neutral loss of OH on electron ionization of gaseous La(OH)3 (products: La(OH)2⁺ + OH + 2 e⁻) by CCSD(T)//ωB97X-D3(BJ) (remark: not checked against measurements) -> thermochemical threshold energy at 0 K 10.18 eV
amorphous HfO2 film on amorphous SiO2, added Ti atom (bonded to 5 O at 2.02 to 2.32 Å and 1 Si at 2.67 Å; at the interface) at Ti on Hf's site (charge -3; spin moment 1 μB; at the interface) in a stack by HSE06 ΔSCF (remark: atoms' shifts narrowly missed their lab check; one small model of the interface; the mean of any spin-split line; includes a wider rearrangement of the stack; atoms move off their sites) -> core-level Ti 2p3/2 binding energy (from the valence band maximum of amorphous HfO2, calibrated to one measured line) 452.76 eV
gas-phase ion-pair formation e⁻ + WF5(NHtBu) → WF5⁻ + NHtBu⁺ (rearranged) + e⁻ by PBE0-D3(BJ)//ωB97X-D3(BJ) (remark: not checked against measurements) -> thermochemical threshold energy at 0 K 5.93 eV
reaction Ta((CH3)3CN)(N(CH3)2)2* → Ta(N(CH3)2)2* + (CH3)3CN* on Si-terminated TaSi2(10-12) by RPBE//rev-vdW-DF2 -> activation barrier from the adsorbed reactant 1.23 eV